rev-vdW-DF2//r²SCAN+rVV10 predicts that the reaction Zn(C2H5)2(g) → ZnC2H5* + C2H5* (dissociative adsorption; ZnC2H5 goes to the Sb atom and C2H5 to the Al atom) at two bonded surface atoms (bare Al and bare Sb) on clean AlSb(110) (1.61 nm² cell) (remark: not checked against measurements) has an adsorption energy of the reactant before it reacts (negative values mean binding) of -0.98 eV and an energy of reaction, from isolated reactants to product of -1.45 eV. rev-vdW-DF2//r²SCAN+rVV10 gives the ligand transfer F* + Ga(NMe2)3 → NMe2* + GaF(NMe2)2, which hands NMe2 to a top Zn atom (originally bonded to 4 F and 1 O) on fluorinated wurtzite ZnO(10-10), with 11.9 F per nm² (1.34 nm² cell) (remark: not checked against measurements; the surface is metastable, as it has a lower form) a ΔE_ads before reaction (negative if bound) of -1.96 eV and a ΔE_rxn (separated reactants → separated products) of -0.79 eV. rev-vdW-DF2//r²SCAN+rVV10 gives the reaction AlMe2(OiPr) → AlMe(OiPr)* + Me* (dissociative adsorption) on pristine TiN(100) surface (1.16 nm² cell) (remark: not checked against measurements) an adsorption energy of the reactant before it reacts (negative values mean binding) of -2.44 eV. RPBE//r²SCAN+rVV10 predicts that the etch step (*Si)(*SiH)2Si• + CCl4(g) → (*Si)(*SiH)2SiCl + CCl3(g) (the dangling bond taking Cl from CCl4) on H-Si(110) surface with each top Si atom singly terminated (1.25 nm² cell) (remark: not checked against measurements) has a ΔE_ads prior to reaction (< 0 when bound) of 0.20 eV, a ΔE (separated reactants → separated products) of -1.16 eV, a final-state energy relative to the separated reactants (products still adsorbed) of -1.00 eV and a desorption energy of the gas-phase product of -0.16 eV. HSE06-D3(BJ)//r²SCAN+rVV10 gives the reaction CoCp(CO)2 → Co(C5H5)(CO)* + CO (neutral ligand's displacement) on hydroxylated (0001) surface of α-Al2O3 with a bridging OH density of 15.3 nm⁻² (1.37 nm² cell) (remark: not checked against measurements) an adsorption energy of the reactant before it reacts (negative values mean binding) of -0.87 eV, a ΔE_rxn from the separated reactants to the separated products of 0.77 eV, a reaction energy excluding product desorption (separated reactants to adsorbed products) of 0.56 eV and a product desorption energy of 0.21 eV. RPBE//r²SCAN+rVV10 predicts that the reaction Si-O-H* + SiH(NMe2)3 → Si-O-SiH(NMe2)2* + HNMe2 (next cycle's ligand exchange; following O-H* + SiCl4 → O-SiCl3* + HCl and then O-SiCl3* + H2O → O-SiCl2(OH)* + HCl and then O-SiCl2(OH)* + H2O → O-SiCl(OH)2* + HCl and then O-SiCl(OH)2* + H2O → O-Si(OH)3* + HCl; the grafted Si is bonded to one O of the surface) on α-cristobalite SiO2(101) with 4.9 single silanols per nm² (1.63 nm² cell) (remark: not checked against measurements) has a ΔE_ads of the pre-reaction complex (negative when bound) of 0.34 eV, a ΔE_rxn (separated reactants → separated products) of -0.51 eV, a net energy change from isolated reactants to isolated products at the most favorable site examined of -0.67 eV, an energy change on going from infinitely separated reactants to surface-bound products, before any desorb of -0.38 eV and a gaseous product desorption energy of -0.13 eV. RPBE//r²SCAN+rVV10 predicts that the etch step *Ga + *OH + HBr(g) → *Ga-Br + H2O(g) (HBr turning OH into H2O; once the site has reacted with 1 HBr) on adsorbate-free β-Ga2O3(010) (1.37 nm² cell) (remark: not checked against measurements; the surface is metastable, as it has a lower form) has a ΔE_ads prior to reaction (< 0 when bound) of -0.07 eV, a ΔE (separated reactants → separated products) of 0.01 eV and a final-state energy relative to the separated reactants (products still adsorbed) of -0.63 eV. rev-vdW-DF2//r²SCAN+rVV10 predicts that the reaction H2S(g) → SH* + H* (dissociative adsorption) at the two atoms of one dimer (bare Ge and bare Ge) on clean Ge(001)-2×1 (2.56 nm² cell) (remark: not checked against measurements) has an adsorption energy of the reactant before it reacts (negative values mean binding) of -0.66 eV and an energy of reaction, from isolated reactants to product of -1.37 eV. HSE06-D3(BJ)//r²SCAN+rVV10 predicts that the etch step *HfF2 + HF(g) → *HfF2-F + H (on 1 O), where F is shared with Hf (HF splitting its H-F bond; once the site has reacted with 2 HF) on adsorbate-free m-HfO2(001) (1.06 nm² cell) (remark: not checked against measurements; the surface is metastable, as it has a lower form) has a ΔE_ads before reaction (negative if bound) of -0.46 eV. rev-vdW-DF2//r²SCAN+rVV10 gives the ligand transfer F* + AlCl(CH3)2 → CH3* + AlFCl(CH3), which hands CH3 to a top Al atom (originally bonded to 6 F; already with 2 CH3 in place of as many F) on six-coordinate site of α-AlF3(01-12) (1.92 nm² cell) (remark: not checked against measurements) a ΔE_ads before reaction (negative if bound) of -1.81 eV. RPBE//r²SCAN+rVV10 gives the reaction SiH3CH3(g) → SiH2CH3* + H* (dissociative adsorption; SiH2CH3 goes to the P atom and H to the Ge atom) at the two atoms of one dimer (bare Ge and bare P) on clean Ge(001) 2×1 (2.56 nm² cell) (remark: not checked against measurements) an adsorption energy of the reactant before it reacts (negative values mean binding) of 0.02 eV and an energy of reaction, from isolated reactants to product of -0.77 eV. RPBE//r²SCAN+rVV10 predicts that the etch step (*NH)2(*O)Si(OH) + HCl(g) → (*NH)2SiCl(OH) + *OH (HCl breaking the Si-O back bond) on amorphous Si2N2O with 1.7 NH2, 3.4 OH and 3.4 NH per nm² (at the Si that starts bonded to O at 1.62, O at 1.66, N at 1.70 and N at 1.73 Å, whose 1.66 Å bond breaks, 1.18 nm² cell) (remark: not checked against measurements; a proton is already shared or passed in the adsorbed state; one patch of a glass that a learned potential made; one site of one small amorphous model; the surface is metastable, as it has a lower form) has a ΔE_ads prior to reaction (< 0 when bound) of -0.35 eV. RPBE//r²SCAN+rVV10 predicts that the ligand transfer O* + SO2Cl2 → O-SO2Cl* + Cl*, which hands Cl to a top Y atom (originally bonded to 5 O) on adsorbate-free Y2O3(111) (bixbyite) (1.94 nm² cell) (remark: not checked against measurements) has a ΔE_ads before reaction (negative if bound) of 0.13 eV and a reaction energy referenced to the separated reactants of -0.84 eV. RPBE//r²SCAN+rVV10 gives the etch step SF4(g) → F (on 2 In) + SF3 (on 1 O) (SF4 breaking its S-F bond) on adsorbate-free bixbyite In2O3(111) (1.78 nm² cell) (remark: not checked against measurements) a ΔE_ads prior to reaction (< 0 when bound) of 0.28 eV and a ΔE_rxn from isolated reactants to product of -0.95 eV. ωB97M-V//r²SCAN+rVV10 predicts that the ligand transfer F* + Hhfac → hfac* + HF, which hands hfac to a top Zr atom (originally bonded to 6 F) on (-111) face of β-ZrF4 (1.80 nm² cell) (remark: not checked against measurements) has a ΔE_ads before reaction (negative if bound) of -1.06 eV, a ΔE_rxn (separated reactants → separated products) of -0.18 eV, an E(adsorbed products) − E(separated reactants) of -0.31 eV and an E_des of the gaseous product of 0.12 eV. RPBE//r²SCAN+rVV10 gives the reaction SbH3(g) → SbH2* + H* (dissociative adsorption; SbH2 goes to the Sn atom and H to the Ge atom) at the two atoms of one dimer (bare Ge and bare Sn) on H/Ge(001)-(2×1), H-covered everywhere but the reaction site (2.56 nm² cell) (remark: not checked against measurements) an adsorption energy of the reactant before it reacts (negative values mean binding) of -0.20 eV and a reaction energy ΔE, separated reactants → product, at the most favorable site found of -1.18 eV.